crystal  space group  case  functional  remark  result
amorphous In-Ga-O with In:Ga = 1:5  -  O atom (bonded to 1 In and 2 Ga at 1.83 to 2.12 Å), pristine, quenched model 2  HSE06 on r2SCAN geometries  such values missed their lab check; a learned potential made the glass  C_Q(¹⁷O) 6.55 MHz
formation of MoCl3 and CO2 from MoOCl3 and CO by gas-phase O-atom transfer  -  -  ωB97X-D3(BJ)  -  entropy change from separated reactants to the transition state on the doublet potential energy surface at 298 K and 1 bar -166.3 J/(mol K); zero-point vibrational energy contribution to the enthalpy of activation from separated reactants along the doublet path 6.2 kJ/mol
gas-phase reaction Si(CH3)3(N(CH3)2) + Si(OH)(NH2)3 → Si(CH3)3(OSi(NH2)3) + HN(CH3)2  -  second reactant: a molecular model of a silanol on nitride; surface modeled: silicon nitride  PBE0-D3(BJ)//ωB97X-D3(BJ)  not checked against measurements  298 K activation enthalpy for the singlet channel measured from the separated-reactant asymptote 50.5 kJ/mol
TiAl3  #139  bound C–vacancy pair, with the vacancy on the Ti site,, C coordination: 4 Al + 1 Ti, vacancy E_f included, C ref.: CH4 with H2 evolved, Ti ref.: pure element  r2SCAN+rVV10 on rescaled r2SCAN geometries  not checked against measurements; a site further from the vacancy may bind it more  solution energy without ZPE correction 4.74 eV; zero-point-corrected dissolution energy (zero-point term from r²SCAN) 4.18 eV
Al/TaN/Al trilayer of fcc Al(111) and Ta-terminated rock-salt TaN(111), 7 atomic planes thick  -  layers given from bottom to top, coincidence supercell of 16:13:16 surface cells, strain ≤ 0.5%, close-packed directions rotated by 14° then 14° from one crystal to the next, both leads in the same orientation  DFT-r2SCAN  an idealized interface; a lower structure may exist  interplanar separation across the TaN/upper Al interface 2.31 Å; shortest interfacial N-Al distance, TaN to top Al 3.53 Å; shortest interfacial Ta-Al distance, TaN to top Al 2.64 Å
aqueous [SbF3(OH)2]²⁻  -  distorted square pyramidal, singlet  ωB97M-V/SMD//B3LYP-D4 with no outer waters  -  min. Sb-F Wiberg bond order (WBO) 0.31; largest Wiberg index of any bond between antimony and fluorine 0.37; lowest Sb–OH Wiberg bond index 0.52; maximum Sb–OH Wiberg bond index 0.62
wurtzite ZnO  -  Cr on the Zn site  r2SCAN with HSE06 band edges  such peaks were too low in GaN; this method missed its lab check on levels  luminescence peak if a centre of charge +1 captures a hole radiatively 0.82 eV
amorphous In-Ga-Zn-O (In:Ga:Zn = 3:1:2)  -  O atom (bonded to 1 In and 3 Zn at 1.92 to 2.14 Å), pristine, quenched model 3  LAK on r2SCAN geometries  such values missed their lab check; a learned potential made the glass  C_Q(¹⁷O) 1.81 MHz
VP4  #15  -  optB88-vdW//rev-vdW-DF2  not checked against measurements  enthalpy of formation at 298 K from solid V and black phosphorus (harmonic approximation) -0.363 eV atom⁻¹
hydrogen-passivated Ge(100)-2×1 surface with one hydrogen atom on each dimer atom  -  etch step (*Ge)2GeF2 + HCl(g) → (*Ge)GeClF2 + *GeH (HCl breaking the Ge-Ge back bond; once the site has reacted with 1 HF), simulation box with 1.28 nm² in-plane area  r2SCAN+rVV10  -  zero-point contribution to the activation barrier measured from the adsorbed reactant -0.11 eV; zero-point vibrational energy (ZPVE) contribution to the transition state energy relative to isolated reactants -0.06 eV; zero-point vibrational energy (ZPVE) correction to the pre-reaction adsorption energy 0.05 eV; zero-point energy difference, product minus isolated reactants 0.04 eV
YF3(010) slab  -  reaction Y* + 3 F* + 3 C2H6(g) → Y vacancy + Y(C2H5)3(g) + 3 HF(g) at a top Y atom (originally bonded to 8 F), periodic surface cell, 1.66 nm² in area  ωB97M-V//r2SCAN+rVV10  r2SCAN+rVV10 missed its lab check on which materials etch  overall reaction energy per atom removed 14.85 eV
alpha-Al2O3  #167  C on the Al site, charge +2, spin 1/2, about C1 symmetry, nucleus: Al with 6 O at 1.85 to 1.97 Å, 3.36 Å from the atom with the most spin  r2SCAN on HSE06 geometries  the isotropic part lacks core polarization  isotropic ²⁷Al HFCC -6.23 MHz; ²⁷Al anisotropic hyperfine constant b (A∥ = a + 2b) 0.47 MHz
the product complex of the gas-phase protolysis Rh(EtCp)(CO)2 + HI → RhI(CO)2 + EtCpH  -  singlet; EtCpH: 1-ethylcyclopentadiene  r2SCAN-D4//ωB97X-D3(BJ)  not checked against measurements  298 K enthalpy referenced to the isolated reactants -53.6 kJ/mol
gaseous SiH3CH3  -  -  PBE0-D3(BJ)  -  dipole moment (magnitude) 0.82 D; HOMO energy -9.23 eV; calculated ΔE_HOMO-LUMO 9.03 eV; zero-point energy (ZPE) 159.7 kJ/mol; molar entropy in the standard state at 298 K 255 J/(mol K)
aqueous-phase Si–N bond breaking by HF in silicon nitride modeled by the Si(NH2)F2-NHSiH3 cluster  -  associative pathway, 3 additional explicit waters, etchant concentration 1 mol/L  ωB97M-V/C-PCM//B3LYP-D4  this method missed its lab check  free energy of adduct intermediate IM3 with respect to the isolated reactants at 25 °C -79.2 kJ/mol; fourth transition-state free energy with respect to infinitely separated reactants (silicon–nitrogen bond cleavage, 25 °C) -47.3 kJ/mol; Gibbs free energy of the product complex relative to the separated reactants at 25 °C -72.7 kJ/mol
a-SiO2 (4.1 OH/nm²)  -  reaction O-H* + Hf(OiPr)4 → O-Hf(OiPr)3* + iPrOH (Hf(OiPr)4 = tetraisopropoxohafnium), 1.45 nm² periodic slab, gas held at 10 Pa  transition-state theory on optB88-vdW//r2SCAN+rVV10  not checked against measurements; one patch of a glass that a learned potential made; the slab has a lower form  E_a,des of the gaseous product at 250 °C (Arrhenius) 0.91 eV; log10 of the first-order rate constant for desorption of the gaseous product in s⁻¹ at 250 °C 8.9